1. ordered K0.5Li0.5SrF3 in Cmc2_1, No. 36: r2SCAN magnetization M 0.00 μB/atom
2. K2CrSe2 in Ibam, No. 72: r2SCAN+rVV10 magnetization M 0.00 μB/atom
3. MgBe4O5 in P2_1, No. 4: r2SCAN magnetization M 0.00 μB/atom
4. Sr2Ni2GeP in Pnma: r2SCAN+rVV10 (remark: the magnetic order is undecided) magnetization M 0.09 μB/atom
5. Be3Ti7N9 in R3m, No. 160: r2SCAN magnetization M 0.00 μB/atom
6. GdMgAu2 in P6_3/mmc, No. 194: PBE magnetization M 0.00 μB/atom
7. Al3BC3 in P6_3/m, No. 176: r2SCAN magnetization M 0.00 μB/atom
8. BeFe2(TeO3)4 in Cc, No. 9: r2SCAN+U magnetization M 0.00 μB/atom